formula, space group, theory, remark, E_form [eV per atom]
RuNi3Si8, Cmmm, SCAN, doubtful: it includes the strain energy of another functional's geometry, -0.4
SrAl2ZrO6, "I-42m, tetragonal", DFT (r2SCAN), -, -3.4
ScZrCo2In, "Cmmm, orthorhombic", DFT (LDA), -, -0.4
ZrTe5, "Cmcm, orthorhombic", PET-OMAD-S (machine-learned potential), doubtful: it includes the strain energy of another functional's geometry, -0.5